First-principles data

r2SCAN molecular dynamics predicts that one impact of a neutral 50 eV Ar atom on freestanding 1L h-BN (incident at 75° from the normal, on a line that passes 1.75 Å from N at the top and 1.78 Å from B at the top, slab at 0 K) (remark: not checked against measurements; one trajectory, not a mean) has a number of substrate bonds left broken of 0.00.